First-principles data

* Y5Se4S (I4/mmm): r2SCAN+rVV10 net magnetic moment 0.0 μB/atom